- ordered CdS$_{0.75}$Se$_{0.25}$ (I4/mmm), uniaxial strain ε = -1% along [100]: DFT-r2SCAN energy relative to the unstrained cell 0.696 meV/atom, uniaxial stress, positive in tension -1.081 GPa
- ordered BeS$_{0.5}$Se$_{0.5}$ (P$\bar{4}$m2), uniaxial strain ε = -1.6% along [110]: PBEsol+D3(BJ) energy relative to the unstrained cell 1.430 meV/atom, uniaxial stress, positive in tension -1.734 GPa
- antifluorite K$_2$S, +3% [111] uniaxial strain, lateral dimensions fixed: DFT-PBEsol energy relative to the unstrained cell 2.649 meV/atom, uniaxial stress, positive in tension 0.883 GPa
- trigonal Se (P3$_1$21), +3% equibiaxial strain in (0001): DFT (LDA) (remark: doubtful: it relaxed to a cell whose proportions differ from the given one's by over 8%) energy relative to the unstrained cell 3.956 meV/atom, mean in-plane stress, positive in tension 1.112 GPa
- SnGe7Si4 (P1), +1.6% biaxial strain in the (001) plane: MACE-MPA-0 (machine-learned potential) energy relative to the unstrained cell 5.270 meV/atom, mean in-plane stress, positive in tension 2.220 GPa
- AlSiCN (P3m1), -1.2% equibiaxial strain in (0001): DFT (LDA) energy relative to the unstrained cell 5.167 meV/atom, mean in-plane stress, positive in tension -6.908 GPa
- SrCa2As2 (P-3m1), +2.4% biaxial strain in the (0001) plane: optB88-vdW energy relative to the unstrained cell 7.293 meV/atom, mean in-plane stress, positive in tension 1.530 GPa
- CuHg$_2$GaSe$_4$ (I$\bar{4}$), applied [110]–[001] shear of +2.25%: GAM energy relative to the unstrained cell 1.095 meV/atom, shear stress 0.557 GPa
- LiIrTe$_2$ (P$\bar{3}$m1), applied [11$\bar{2}$0]–[1$\bar{1}$00] shear of +6.75%: DFT-PBEsol energy relative to the unstrained cell 15.68 meV/atom, shear stress 3.403 GPa
- Mn3Rh (Pm-3m), +2.25% biaxial strain in the (001) plane: AM05 (remark: doubtful) energy relative to the unstrained cell 14.00 meV/atom, mean in-plane stress, positive in tension 8.384 GPa
- Mg$_2$ZnO$_3$ (P4/nmm), +3% [100] uniaxial strain, lateral dimensions fixed: vdW-DF2 energy relative to the unstrained cell 7.566 meV/atom, uniaxial stress, positive in tension 7.971 GPa
- Fe3Si (Fm-3m), -2.4% uniaxial strain along [001]: HISS (remark: doubtful) energy relative to the unstrained cell -95.48 meV/atom, uniaxial stress, positive in tension 7.235 GPa
- ordered CaS$_{0.5}$Se$_{0.5}$ (R$\bar{3}$m), -0.75% equibiaxial strain in (0001): OFR2 energy relative to the unstrained cell 1.142 meV/atom, mean in-plane stress, positive in tension -0.850 GPa
- Ru5Ni (P-6m2), +2.4% uniaxial strain along [1-100]: PET-OMat-S (machine-learned potential) energy relative to the unstrained cell 9.308 meV/atom, uniaxial stress, positive in tension 9.127 GPa
- Th2N2Se (P-3m1), +2% uniaxial strain along [1-100], other dimensions held: PET-OMat-S (machine-learned potential) energy relative to the unstrained cell 4.810 meV/atom, uniaxial stress, positive in tension 3.723 GPa
- MgO$_2$ (Pa$\bar{3}$), -3% equibiaxial strain in (001): DFT-PBEsol energy relative to the unstrained cell 16.35 meV/atom, mean in-plane stress, positive in tension -9.692 GPa
- CaSnS2 (P4/mmm), -3% biaxial strain in the (001) plane: DFT (LDA) energy relative to the unstrained cell 24.25 meV/atom, mean in-plane stress, positive in tension -6.205 GPa
- Cd$_3$Se$_2$Te (P3m1), ε$_{biax}$ = +3% in the (0001) plane, all other strains zero: SevenNet-0 (machine-learned potential) energy relative to the unstrained cell 14.09 meV/atom, mean in-plane stress, positive in tension 2.244 GPa
- NbCoSi (F$\bar{4}$3m), uniaxial strain ε = +3% along [111]: BEEF-vdW energy relative to the unstrained cell 10.26 meV/atom, uniaxial stress, positive in tension 7.512 GPa
- InAl$_3$P$_2$As$_2$ (P$\bar{4}$m2), uniaxial strain ε = -1% along [110]: PET-OMAD-S (machine-learned potential) energy relative to the unstrained cell 0.434 meV/atom, uniaxial stress, positive in tension -0.612 GPa
- PbTe$_2$ (I4/mcm), applied [110]–[001] shear of +4.5%: GFN1-xTB (tight binding) energy relative to the unstrained cell 10.08 meV/atom, shear stress 2.589 GPa
- In3Al2As3Sb2 (R3m), -1.5% biaxial strain in the (10-10) plane: MACE-MPA-0 (machine-learned potential) energy relative to the unstrained cell 3.554 meV/atom, mean in-plane stress, positive in tension -1.292 GPa
- Mg$_3$CdTeS$_3$ (R3m), uniaxial strain ε = +0.5% along [11$\bar{2}$0]: DFT-PBEsol energy relative to the unstrained cell 0.088 meV/atom, uniaxial stress, positive in tension 0.222 GPa
- wurtzite-derived Zn$_2$PN$_3$, uniaxial strain ε = -1% along [100]: DFT-r2SCAN energy relative to the unstrained cell 0.942 meV/atom, uniaxial stress, positive in tension -2.885 GPa
- Cs5AgCl4 (I4/mmm), -0.8% uniaxial strain along [001]: r2SCAN+SOC energy relative to the unstrained cell 0.258 meV/atom, uniaxial stress, positive in tension -0.235 GPa
- BaS$_2$ (I4/mcm), +1.5% equibiaxial strain in (001): vdW-DF2 energy relative to the unstrained cell 3.467 meV/atom, mean in-plane stress, positive in tension 1.305 GPa
- BaTa$_2$O$_6$ (P$\bar{3}$1m), -1.5% equibiaxial strain in (11$\bar{2}$0): DFT-r2SCAN energy relative to the unstrained cell 2.922 meV/atom, mean in-plane stress, positive in tension -2.002 GPa
- PtSSe (C2/m), ε$_{biax}$ = +2.4% in the (100) plane, all other strains zero: rev-vdW-DF2 energy relative to the unstrained cell 14.71 meV/atom, mean in-plane stress, positive in tension 4.356 GPa
- Bi$_2$GeO$_5$ (Cmc2$_1$), +2% equibiaxial strain in (001): DFT-r2SCAN energy relative to the unstrained cell 6.298 meV/atom, mean in-plane stress, positive in tension 3.291 GPa
- AgInSe$_2$ (R$\bar{3}$m), uniaxial strain ε = +0.75% along [1$\bar{1}$00]: HSEsol energy relative to the unstrained cell -1.562 meV/atom, uniaxial stress, positive in tension -0.129 GPa
- In$_5$P$_2$As$_2$Sb (Cm), uniaxial strain ε = +1.6% along [100]: r2SCAN+D3(BJ)-ATM energy relative to the unstrained cell 2.076 meV/atom, uniaxial stress, positive in tension 1.474 GPa
- PtPdIn (C2/m), applied [010]–[001] shear of +3.6%: PET-OMAD-S (machine-learned potential) energy relative to the unstrained cell 4.266 meV/atom, shear stress 2.332 GPa